Relaxed structures from a DFT study of interstitial H near the interface of SiO2 on the polar faces of 4H-SiC (model 3)

They can include metastable forms and reference structures, such as a clean host or a free molecule. Learned potentials proposed many of the starting structures, and made any amorphous part.

A periodic cell (C91H9O62Si119, charge +1), relaxed in HSE06:
281
Lattice="11.0972 0 0 -0.4268 11.089 0 -0.2774 0.1456 26.3739" pbc="T T T"
C 3.331 7.53 0.524
C 4.13 4.509 0.62
C 0.057 0.086 0.69
C 8.028 0.767 0.653
C 5.02 1.539 0.743
C 10.14 3.032 0.736
C 7.135 3.755 0.686
C 1.163 5.244 0.746
C 1.98 2.227 0.81
C 9.293 5.977 0.805
C 6.318 6.737 0.765
C 0.344 8.183 0.755
C 8.469 8.979 0.794
C 2.419 10.448 0.849
C 5.463 9.703 0.86
Si 2.88 5.769 1.248
Si 9.777 1.278 1.262
Si 6.737 2.021 1.323
Si 3.727 2.777 1.294
Si 8.85 4.251 1.334
Si 5.858 4.996 1.31
Si 5.024 7.968 1.336
Si 2.044 8.682 1.337
Si 10.224 9.464 1.336
Si 0.732 3.527 1.37
Si -0.103 6.471 1.369
Si 8.026 7.211 1.373
Si 7.165 10.191 1.419
Si 4.165 10.928 1.387
Si 1.622 0.566 1.636
C 9.73 1.285 3.188
C 6.731 2.026 3.209
C 3.726 2.78 3.2
C 0.746 3.519 3.249
C 8.854 4.246 3.223
C 5.862 4.992 3.197
C 2.89 5.755 3.165
C -0.097 6.476 3.248
C 8.013 7.224 3.246
C 5.008 7.949 3.222
C 2.044 8.679 3.234
C 10.164 9.437 3.233
C 7.167 10.179 3.275
C 4.152 10.916 3.266
C 1.605 0.557 3.42
Si 8.441 2.517 3.842
Si 5.444 3.267 3.835
Si 2.46 4.025 3.839
Si 7.577 5.483 3.849
Si 4.586 6.226 3.843
Si 6.299 0.311 3.88
Si 3.332 1.069 3.923
Si 0.305 1.809 3.913
Si 10.562 4.754 3.87
Si 1.613 6.961 3.864
Si 9.725 7.711 3.873
Si 6.723 8.442 3.869
Si 3.737 9.18 3.879
Si 0.759 9.892 3.926
Si 8.883 10.664 3.875
C 8.438 2.518 5.738
C 5.446 3.263 5.729
C 2.462 4.016 5.738
C 7.577 5.482 5.74
C 4.586 6.221 5.735
C 6.301 0.303 5.762
C 3.32 1.058 5.795
C 0.317 1.798 5.789
C 10.57 4.753 5.758
C 1.612 6.961 5.757
C 9.72 7.708 5.763
C 6.72 8.435 5.754
C 3.735 9.179 5.767
C 0.756 9.906 5.804
C 8.874 10.655 5.765
Si 1.603 0.559 6.41
Si 9.713 1.291 6.39
Si 6.726 2.03 6.362
Si 3.74 2.787 6.38
Si 0.756 3.526 6.389
Si 8.864 4.25 6.362
Si 5.866 4.991 6.358
Si 2.886 5.732 6.381
Si -0.095 6.477 6.388
Si 8.009 7.208 6.372
Si 5.012 7.942 6.38
Si 2.036 8.677 6.412
Si 10.144 9.423 6.415
Si 7.159 10.156 6.379
Si 4.167 10.902 6.395
C 6.721 2.023 8.24
C 8.872 4.252 8.241
C 5.862 4.99 8.241
C 1.6 0.557 8.301
C 9.715 1.284 8.263
C 3.733 2.78 8.257
C 0.761 3.519 8.276
C 2.881 5.731 8.268
C -0.09 6.482 8.278
C 8.015 7.207 8.253
C 5.008 7.938 8.265
C 2.031 8.68 8.3
C 10.145 9.424 8.304
C 7.159 10.144 8.264
C 4.161 10.896 8.273
Si 7.156 3.757 8.839
Si 10.986 0.061 8.936
Si 8.008 0.785 8.868
Si 5.002 1.541 8.876
Si 2.039 2.287 8.921
Si 10.146 3.006 8.877
Si 4.151 4.495 8.891
Si 1.179 5.244 8.914
Si 9.3 5.983 8.881
Si 6.309 6.717 8.869
Si 3.304 7.444 8.925
Si 0.327 8.201 8.95
Si 8.444 8.919 8.924
Si 5.445 9.661 8.888
Si 2.454 10.405 8.92
C 8.001 0.769 10.738
C 7.16 3.755 10.7
C 6.316 6.717 10.745
C 10.979 0.067 10.846
C 4.991 1.536 10.758
C 2.042 2.29 10.828
C 10.147 2.993 10.755
C 4.142 4.492 10.781
C 1.172 5.245 10.812
C 9.317 5.985 10.765
C 3.295 7.436 10.833
C 8.454 8.906 10.837
C 5.441 9.651 10.772
C 2.45 10.407 10.813
C 0.332 8.213 10.87
Si 6.719 2.021 11.281
Si 8.879 4.248 11.306
Si 5.872 4.987 11.3
Si 1.603 0.561 11.438
Si 9.664 1.295 11.43
Si 0.736 3.518 11.41
Si 8.022 7.159 11.433
Si 5.021 7.919 11.387
Si 7.153 10.139 11.389
Si 4.167 10.89 11.388
Si 3.759 2.781 11.466
Si 2.868 5.705 11.472
Si -0.089 6.481 11.463
Si 2.045 8.699 11.493
Si 10.144 9.441 11.52
C 6.713 1.995 13.091
C 8.906 4.258 13.128
C 5.855 4.988 13.114
C 1.604 0.592 13.323
C 0.707 3.522 13.292
C 5.025 7.879 13.261
C 7.136 10.11 13.267
C 4.183 10.879 13.272
C 9.607 1.307 13.359
C 3.795 2.784 13.445
C 2.86 5.679 13.432
C -0.065 6.492 13.384
C 8.026 7.107 13.358
C 2.076 8.724 13.431
C 10.147 9.468 13.488
Si 6.314 0.331 13.764
Si 0.237 1.8 13.839
Si 4.629 6.136 13.85
Si 6.739 8.348 13.834
Si 3.359 1.026 13.91
Si 8.279 2.659 13.85
Si 5.648 3.303 13.878
Si 10.512 4.764 13.883
Si 7.534 5.266 13.868
Si 2.389 3.916 14.031
Si 1.646 6.998 14.033
Si 9.709 7.686 14.012
Si 3.851 9.156 13.958
Si 8.767 10.671 14.007
Si 0.803 9.997 14.065
C 7.16 3.733 15.093
O 6.406 0.537 15.385
O 3.424 0.845 15.536
O 0.102 1.867 15.454
O 10.217 4.83 15.52
O 4.843 5.918 15.465
H 9.688 7.651 15.495
O 6.707 8.232 15.461
O 4.219 9.108 15.596
O 8.427 10.71 15.649
O 2.058 3.639 15.669
O 1.769 7.189 15.678
O 1.014 10.246 15.716
H 7.163 3.727 16.177
Si 7.056 11.08 16.446
Si 1.028 2.651 16.509
Si 5.543 8.7 16.477
Si 2.396 0.174 16.578
Si 10.523 4.876 17.098
Si 4.701 6.005 17.053
Si 1.863 6.749 17.227
O 1.714 1.451 17.336
O 6.273 9.91 17.275
O 7.757 1.167 17.511
O 0.029 3.434 17.513
O 0.573 5.891 17.52
O 3.17 5.86 17.495
O 5.223 7.483 17.502
O 5.473 4.786 17.776
O 2.721 10.542 17.814
O 9.331 5.452 18.045
O 1.85 7.836 18.439
Si 7.483 1.58 19.012
O 6.911 3.084 19.151
Si 5.657 4.109 19.223
O 10.526 7.613 19.444
Si 2.564 10.556 19.41
Si 9.648 6.232 19.451
O 4.379 3.238 19.711
Si 0.917 8.201 19.719
O 6.439 0.553 19.798
O 8.885 1.483 19.805
O 3.876 9.699 19.942
O 1.181 9.813 19.85
O 8.203 6.676 20.009
O 3.049 0.944 20.08
O 5.927 5.319 20.264
O 10.404 5.129 20.389
O 6.007 8.003 20.543
Si 3.766 2.206 20.796
Si 6.8 6.576 20.768
Si 4.733 8.864 20.979
O 1.349 7.638 21.192
Si 6.193 0.648 21.387
Si 9.017 1.588 21.398
O 4.957 1.58 21.733
O 2.827 3 21.817
O 9.395 3.083 21.802
Si 10.31 4.411 21.83
O 3.844 7.962 21.923
O 10.089 0.538 21.96
O 7.564 1.139 22.045
O 2.686 5.64 22.107
O 5.311 10.164 22.056
O 7.086 6.323 22.337
Si 2.446 7.22 22.29
O 0.622 4.07 22.514
Si 2.216 4.207 22.689
O 9.568 5.447 22.788
Si 8.197 5.923 23.431
O 6.867 8.823 23.529
O 9.44 9.464 23.451
Si 9.718 11.052 23.459
Si 5.58 9.724 23.765
O 2.159 7.65 23.851
O 0.497 0.302 24.044
O 2.676 4.188 24.246
O 8.662 7.17 24.334
Si 8.297 8.704 24.293
O 9.033 0.628 24.414
O 4.35 8.955 24.442
O 7.647 4.88 24.486
O 5.976 11.081 24.5
O 7.244 2.376 24.676
O 5.229 3.939 24.651
O 4.173 6.323 24.724
Si 3.362 7.709 24.998
Si 3.927 4.755 25.134
Si 7.63 0.905 25.172
Si 6.735 3.79 25.221
Si 0.933 0.525 25.57
O 8.072 9.329 25.741
O 1.444 2.079 25.77
O 1.829 10.646 25.79
H 4.718 1.631 26.021
H 9.905 3.221 26.013
H 0.818 5.364 26.024
H 6.066 6.889 26.044
H 0.087 8.305 26.031
H 9.034 6.139 26.09
H 5.17 9.906 26.155

A periodic cell (C91H9O62Si119, net moment 1 μB), relaxed in HSE06:
281
Lattice="11.0972 0 0 -0.4268 11.089 0 -0.2774 0.1456 26.3739" pbc="T T T"
C 4.103 4.477 0.627
C 3.27 7.475 0.609
C 0.025 0.06 0.731
C 8.021 0.765 0.7
C 7.123 3.751 0.696
C 5.004 1.518 0.756
C 1.947 2.19 0.799
C 10.116 3.012 0.755
C 1.137 5.218 0.767
C 9.271 5.966 0.814
C 6.285 6.723 0.777
C 0.315 8.168 0.785
C 8.446 8.97 0.793
C 5.447 9.686 0.934
C 2.394 10.418 0.876
Si 9.756 1.262 1.292
Si 6.723 2.012 1.332
Si 3.7 2.748 1.287
Si 8.831 4.239 1.343
Si 5.833 4.979 1.311
Si 2.852 5.732 1.283
Si 0.71 3.499 1.374
Si -0.126 6.454 1.381
Si 7.998 7.204 1.366
Si 4.988 7.948 1.361
Si 2.013 8.656 1.378
Si 10.192 9.444 1.365
Si 7.15 10.182 1.442
Si 4.144 10.908 1.407
Si 1.598 0.54 1.649
C 9.714 1.275 3.217
C 6.711 2.017 3.223
C 3.703 2.761 3.205
C 8.836 4.235 3.235
C 5.841 4.978 3.206
C 2.868 5.728 3.195
C 7.993 7.215 3.249
C 4.986 7.93 3.25
C 0.728 3.501 3.259
C -0.116 6.46 3.263
C 2.021 8.665 3.269
C 10.146 9.424 3.261
C 7.157 10.166 3.301
C 4.13 10.904 3.289
C 1.587 0.544 3.437
Si 5.422 3.254 3.84
Si 6.282 0.3 3.889
Si 3.312 1.056 3.935
Si 0.288 1.795 3.928
Si 8.422 2.507 3.853
Si 2.44 4.004 3.852
Si 10.545 4.739 3.877
Si 7.557 5.473 3.851
Si 4.566 6.209 3.858
Si 1.593 6.943 3.881
Si 9.704 7.697 3.883
Si 6.703 8.43 3.88
Si 3.719 9.166 3.897
Si 0.74 9.88 3.946
Si 8.867 10.652 3.895
C 5.428 3.255 5.738
C 7.561 5.474 5.747
C 6.286 0.296 5.774
C 3.304 1.051 5.809
C 0.303 1.79 5.804
C 8.422 2.511 5.751
C 2.445 4.003 5.752
C 10.555 4.742 5.768
C 4.57 6.21 5.751
C 1.596 6.951 5.774
C 9.704 7.698 5.775
C 6.705 8.426 5.768
C 3.72 9.171 5.784
C 0.741 9.898 5.823
C 8.861 10.648 5.784
Si 1.589 0.552 6.421
Si 9.698 1.285 6.399
Si 6.71 2.024 6.368
Si 3.725 2.778 6.389
Si 0.741 3.517 6.399
Si 8.848 4.243 6.368
Si 5.851 4.982 6.365
Si 2.871 5.722 6.391
Si -0.111 6.467 6.396
Si 7.994 7.199 6.379
Si 4.997 7.933 6.389
Si 2.022 8.668 6.423
Si 10.129 9.414 6.425
Si 7.145 10.148 6.387
Si 4.153 10.895 6.403
C 6.709 2.021 8.247
C 8.86 4.249 8.248
C 5.851 4.986 8.249
C 1.589 0.553 8.311
C 9.703 1.281 8.271
C 3.721 2.776 8.266
C 0.749 3.515 8.285
C 2.869 5.726 8.278
C -0.102 6.477 8.286
C 8.003 7.202 8.26
C 4.997 7.933 8.274
C 2.021 8.676 8.309
C 10.133 9.419 8.313
C 7.146 10.14 8.271
C 4.149 10.893 8.281
Si 7.145 3.755 8.844
Si 10.975 0.058 8.94
Si 7.996 0.783 8.871
Si 4.991 1.539 8.882
Si 2.028 2.284 8.927
Si 10.134 3.005 8.883
Si 4.14 4.492 8.899
Si 1.168 5.241 8.921
Si 9.289 5.98 8.887
Si 6.297 6.713 8.876
Si 3.293 7.44 8.932
Si 8.432 8.914 8.928
Si 5.433 9.658 8.893
Si 2.444 10.403 8.927
Si 0.318 8.196 8.954
C 7.992 0.772 10.739
C 7.152 3.759 10.704
C 10.971 0.068 10.846
C 4.982 1.539 10.762
C 2.034 2.293 10.832
C 10.138 2.995 10.759
C 4.134 4.494 10.788
C 1.165 5.246 10.817
C 9.309 5.986 10.77
C 6.308 6.719 10.75
C 3.288 7.437 10.838
C 8.445 8.905 10.836
C 5.432 9.653 10.773
C 2.444 10.41 10.819
C 0.328 8.212 10.869
Si 6.711 2.025 11.282
Si 8.871 4.25 11.311
Si 5.864 4.989 11.306
Si 1.595 0.564 11.438
Si 9.655 1.296 11.429
Si 0.728 3.52 11.413
Si 8.014 7.16 11.438
Si 5.013 7.923 11.39
Si 7.144 10.14 11.383
Si 4.162 10.896 11.394
Si 3.75 2.784 11.472
Si 2.86 5.707 11.479
Si -0.096 6.482 11.466
Si 2.041 8.701 11.496
Si 10.14 9.438 11.511
C 6.707 2.006 13.089
C 8.902 4.263 13.132
C 5.847 4.997 13.119
C 1.597 0.6 13.318
C 0.701 3.529 13.291
C 5.021 7.892 13.261
C 7.134 10.115 13.253
C 4.187 10.895 13.276
C 9.601 1.308 13.352
C 3.787 2.793 13.448
C 2.856 5.686 13.436
C -0.068 6.498 13.384
C 8.02 7.112 13.361
C 2.077 8.733 13.431
C 10.151 9.464 13.461
Si 6.324 0.341 13.767
Si 0.23 1.806 13.836
Si 6.735 8.359 13.834
Si 3.352 1.035 13.91
Si 8.273 2.664 13.853
Si 5.642 3.311 13.882
Si 10.508 4.771 13.886
Si 7.528 5.272 13.873
Si 4.625 6.151 13.854
Si 2.381 3.923 14.037
Si 1.644 7.008 14.036
Si 9.707 7.692 14.008
Si 3.853 9.174 13.961
Si 8.778 10.66 13.975
Si 0.797 10.004 14.055
C 7.155 3.739 15.095
O 6.478 0.562 15.381
O 0.081 1.881 15.447
O 3.406 0.854 15.532
O 10.21 4.848 15.518
O 4.849 5.964 15.463
H 9.691 7.67 15.49
O 6.708 8.262 15.459
O 4.238 9.164 15.589
O 8.479 10.636 15.607
O 2.041 3.646 15.669
O 1.766 7.21 15.674
O 0.987 10.26 15.699
H 7.162 3.736 16.178
Si 7.15 11.094 16.425
Si 1.004 2.66 16.509
Si 5.56 8.764 16.479
Si 2.371 0.182 16.573
Si 10.522 4.897 17.099
Si 4.713 6.071 17.055
Si 1.868 6.769 17.226
O 1.69 1.459 17.326
O 6.324 9.963 17.265
O 8.034 1.199 17.393
O -0.001 3.44 17.506
O 0.604 5.875 17.506
O 3.185 5.893 17.484
O 5.214 7.554 17.492
O 5.517 4.881 17.762
O 2.688 10.53 17.782
O 9.345 5.508 18.031
O 1.836 7.857 18.421
Si 7.71 1.719 18.86
O 7.125 3.219 18.861
Si 5.781 4.075 19.128
Si 2.576 10.529 19.39
O 6.589 0.767 19.543
Si 9.65 6.275 19.453
O 10.543 7.643 19.463
O 4.549 3.114 19.552
O 9.069 1.648 19.738
Si 0.943 8.215 19.735
O 3.836 9.593 19.832
O 1.17 9.828 19.846
O 3.075 0.933 20.026
O 8.198 6.695 19.991
O 6.047 5.134 20.307
O 10.414 5.18 20.38
O 5.859 7.753 20.429
Si 3.892 2.165 20.7
Si 6.803 6.483 20.757
Si 4.825 8.896 20.891
Si 6.349 0.618 21.133
O 1.439 7.632 21.176
Si 9.11 1.681 21.349
O 5.758 10.124 21.445
O 5.063 1.47 21.585
O 3.013 3.079 21.695
O 9.496 3.155 21.834
Si 10.399 4.487 21.835
O 7.636 1.239 21.885
O 10.143 0.62 21.974
O 3.891 8.191 22.012
O 2.888 5.722 22.099
O 7.146 6.275 22.323
Si 2.56 7.299 22.298
O 0.772 4.166 22.386
Si 2.371 4.264 22.588
O 9.678 5.509 22.84
O 9.087 9.534 23.308
Si 8.253 5.926 23.436
Si 9.609 11.052 23.44
O 6.562 8.737 23.732
O 2.146 7.628 23.861
Si 5.297 9.768 23.911
O -0.023 11.189 24.094
O 2.737 4.152 24.174
O 8.581 7.217 24.333
Si 8.077 8.725 24.281
O 9.027 0.721 24.439
O 7.746 4.836 24.482
O 5.271 4.014 24.65
O 7.185 2.357 24.712
O 5.985 11.025 24.7
O 4.118 6.321 24.788
O 4.204 8.962 24.816
Si 3.924 4.746 25.129
Si 3.268 7.675 25.093
Si 7.615 0.9 25.216
Si 6.764 3.803 25.219
Si 0.868 0.456 25.584
O 8.178 9.375 25.748
O 1.383 2.022 25.763
O 1.782 10.607 25.827
H 4.715 1.598 26.035
H 9.877 3.188 26.032
H 0.805 5.346 26.043
H 9.017 6.133 26.099
H 6.014 6.895 26.056
H 0.057 8.301 26.061
H 5.183 9.889 26.237

A periodic cell (C91H9O62Si119, charge -1), relaxed in HSE06:
281
Lattice="11.0972 0 0 -0.4268 11.089 0 -0.2774 0.1456 26.3739" pbc="T T T"
C 4.111 4.473 0.631
C 3.266 7.448 0.607
C 5.49 9.7 0.632
C 8.08 0.839 0.724
C 5.046 1.54 0.736
C 7.135 3.781 0.697
C 0.047 0.06 0.768
C 1.964 2.178 0.773
C 10.143 3.027 0.762
C 1.157 5.221 0.768
C 9.296 5.984 0.792
C 6.306 6.726 0.751
C 0.332 8.18 0.801
C 8.498 8.994 0.804
C 2.422 10.411 0.857
Si 5.015 7.986 1.246
Si 9.798 1.28 1.322
Si 6.755 2.043 1.326
Si 3.723 2.743 1.267
Si 8.852 4.258 1.325
Si 5.843 4.998 1.3
Si 2.87 5.731 1.288
Si 8.02 7.223 1.339
Si 7.156 10.205 1.323
Si 4.201 10.891 1.284
Si 0.738 3.5 1.361
Si -0.104 6.465 1.372
Si 2.037 8.651 1.371
Si 10.218 9.452 1.402
Si 1.633 0.536 1.638
C 9.745 1.287 3.236
C 6.734 2.033 3.219
C 3.725 2.762 3.192
C 8.859 4.247 3.225
C 5.859 4.99 3.198
C 2.887 5.728 3.199
C 8.015 7.223 3.232
C 5.011 7.956 3.179
C 7.167 10.174 3.226
C 4.169 10.897 3.213
C 0.755 3.503 3.253
C -0.096 6.465 3.26
C 2.042 8.667 3.267
C 10.176 9.431 3.288
C 1.619 0.547 3.432
Si 6.305 0.302 3.843
Si 8.445 2.518 3.844
Si 5.441 3.264 3.824
Si 2.465 4.005 3.843
Si 7.576 5.485 3.833
Si 4.589 6.233 3.821
Si 6.72 8.446 3.83
Si 3.351 1.048 3.897
Si 0.322 1.798 3.925
Si 10.569 4.742 3.865
Si 1.614 6.948 3.872
Si 9.724 7.703 3.875
Si 3.748 9.175 3.853
Si 0.769 9.886 3.944
Si 8.876 10.656 3.868
C 6.306 0.299 5.745
C 8.442 2.518 5.745
C 5.446 3.262 5.727
C 2.467 4.004 5.747
C 7.58 5.481 5.736
C 4.591 6.225 5.728
C 6.723 8.434 5.737
C 3.334 1.049 5.785
C 0.328 1.792 5.803
C 10.576 4.744 5.762
C 1.614 6.954 5.769
C 9.722 7.699 5.771
C 3.743 9.177 5.758
C 0.764 9.903 5.823
C 8.871 10.651 5.768
Si 6.727 2.026 6.348
Si 5.869 4.991 6.345
Si 1.616 0.555 6.408
Si 9.717 1.287 6.383
Si 3.746 2.777 6.372
Si 0.763 3.519 6.39
Si 8.867 4.249 6.356
Si 2.893 5.727 6.373
Si -0.092 6.47 6.386
Si 8.009 7.207 6.359
Si 5.018 7.942 6.364
Si 2.046 8.673 6.407
Si 10.146 9.419 6.409
Si 7.159 10.152 6.365
Si 4.177 10.896 6.381
C 6.724 2.021 8.235
C 8.875 4.252 8.241
C 5.866 4.989 8.236
C 8.017 7.207 8.249
C 1.61 0.556 8.305
C 9.72 1.282 8.262
C 3.738 2.775 8.256
C 0.766 3.517 8.281
C 2.887 5.728 8.268
C -0.086 6.479 8.28
C 5.014 7.937 8.259
C 2.039 8.678 8.301
C 10.149 9.422 8.304
C 7.161 10.142 8.258
C 4.167 10.893 8.267
Si 7.159 3.755 8.83
Si 10.993 0.06 8.93
Si 8.012 0.783 8.859
Si 5.007 1.538 8.87
Si 2.045 2.285 8.919
Si 10.15 3.006 8.873
Si 4.156 4.492 8.885
Si 1.184 5.243 8.911
Si 9.303 5.983 8.876
Si 6.312 6.716 8.861
Si 3.311 7.442 8.919
Si 0.333 8.199 8.943
Si 8.446 8.918 8.916
Si 5.449 9.66 8.881
Si 2.463 10.404 8.917
C 8.005 0.77 10.732
C 7.164 3.756 10.694
C 6.32 6.717 10.74
C -0.112 0.068 10.842
C 4.995 1.536 10.755
C 2.047 2.292 10.829
C 10.15 2.994 10.752
C 4.146 4.492 10.78
C 1.177 5.245 10.811
C 9.321 5.986 10.762
C 3.3 7.436 10.83
C 8.458 8.906 10.832
C 5.445 9.652 10.768
C 2.458 10.409 10.813
C 0.339 8.213 10.866
Si 6.724 2.022 11.275
Si 8.882 4.249 11.301
Si 5.876 4.988 11.295
Si 1.609 0.563 11.435
Si 9.668 1.295 11.423
Si 0.74 3.52 11.407
Si 8.026 7.16 11.428
Si 5.026 7.921 11.382
Si 7.157 10.14 11.382
Si 4.175 10.893 11.39
Si 3.763 2.781 11.466
Si 2.872 5.706 11.47
Si -0.085 6.481 11.46
Si 2.053 8.7 11.49
Si 10.151 9.441 11.511
C 6.717 2 13.085
C 8.909 4.26 13.122
C 5.858 4.992 13.109
C 1.609 0.596 13.319
C 0.709 3.526 13.288
C 5.031 7.885 13.254
C 7.143 10.113 13.258
C 4.195 10.887 13.276
C 9.611 1.307 13.35
C 3.798 2.787 13.448
C 2.863 5.683 13.428
C -0.061 6.494 13.382
C 8.03 7.109 13.352
C 2.085 8.73 13.426
C 10.156 9.467 13.472
Si 6.33 0.338 13.771
Si 0.24 1.803 13.834
Si 8.283 2.662 13.847
Si 4.632 6.143 13.847
Si 6.744 8.352 13.83
Si 3.363 1.027 13.917
Si 5.652 3.307 13.876
Si 10.512 4.767 13.887
Si 7.537 5.269 13.865
Si 2.39 3.92 14.032
Si 1.651 7.005 14.034
Si 9.715 7.689 14.005
Si 3.862 9.163 13.958
Si 8.779 10.666 13.994
Si 0.808 10.001 14.061
C 7.164 3.737 15.088
O 6.463 0.562 15.386
O 0.092 1.877 15.445
O 3.422 0.834 15.539
O 10.198 4.831 15.518
O 4.845 5.935 15.454
H 9.692 7.66 15.487
O 6.716 8.239 15.453
O 4.241 9.13 15.588
O 8.461 10.678 15.627
O 2.052 3.64 15.663
O 1.768 7.213 15.669
O 1.005 10.254 15.705
H 7.164 3.73 16.172
Si 1.016 2.656 16.509
Si 5.562 8.721 16.48
Si 7.115 11.093 16.454
Si 2.391 0.169 16.593
Si 4.702 6.025 17.049
Si 10.509 4.884 17.105
Si 1.854 6.769 17.225
O 1.705 1.456 17.323
O 6.305 9.93 17.26
O 7.916 1.167 17.488
O 0.011 3.434 17.504
O 0.584 5.878 17.478
O 3.169 5.888 17.473
O 5.234 7.5 17.484
O 5.467 4.798 17.739
O 2.689 10.522 17.816
O 9.332 5.472 18.047
O 1.81 7.844 18.427
Si 7.596 1.642 18.981
O 6.994 3.141 18.987
Si 5.685 4.07 19.167
O 10.493 7.643 19.419
Si 2.561 10.511 19.434
Si 9.59 6.28 19.462
O 4.426 3.159 19.615
O 6.539 0.647 19.707
Si 0.896 8.197 19.736
O 8.986 1.62 19.805
O 1.14 9.808 19.848
O 8.123 6.72 19.943
O 3.808 9.598 19.919
O 3.052 0.917 20.06
O 5.939 5.232 20.247
O 10.336 5.223 20.44
O 5.841 7.875 20.509
Si 6.73 6.55 20.739
Si 3.821 2.165 20.759
Si 4.735 8.92 21.062
O 1.335 7.582 21.173
Si 6.272 0.589 21.321
Si 9.044 1.705 21.418
O 5.026 1.559 21.653
O 2.863 3.011 21.735
O 9.345 3.219 21.84
O 5.525 10.158 21.766
Si 10.288 4.52 21.897
O 10.167 0.737 22.036
O 7.603 1.214 21.993
O 3.764 8.091 22.033
O 2.769 5.641 22.07
O 7.069 6.297 22.289
Si 2.44 7.214 22.312
O 0.646 4.139 22.462
Si 2.254 4.212 22.628
O 9.584 5.546 22.904
O 8.702 9.806 23.31
Si 8.164 6.071 23.444
Si 9.577 11.144 23.494
O 1.983 7.451 23.873
O -0.03 11.002 24.108
O 2.682 4.106 24.199
O 8.511 7.434 24.177
Si 7.876 8.905 24.4
O 7.613 5.052 24.547
O 6.285 8.692 24.455
O 9.318 1.051 24.571
O 7.288 2.483 24.696
O 5.235 3.963 24.662
O 3.909 8.933 24.714
O 6.562 10.968 24.666
H 4.335 11.098 24.664
O 4.055 6.276 24.768
Si 5.21 9.938 25.034
Si 3.89 4.713 25.125
Si 3.157 7.607 25.064
Si 7.834 1.075 25.243
Si 6.748 3.881 25.22
Si 0.843 0.397 25.579
O 1.376 1.971 25.746
O 8.547 9.38 25.802
O 1.753 10.559 25.832
H 4.772 1.648 26.012
H 9.913 3.172 26.04
H 0.831 5.354 26.044
H 6.058 6.891 26.029
H 9.048 6.155 26.075
H 0.046 8.335 26.078
